DFT results

BaPbNb2O6 in P4/mmm, P4/mmm order with 33% unlike pairs by SevenNet-0 (machine-learned potential) -> atomic volume 14 A^3/atom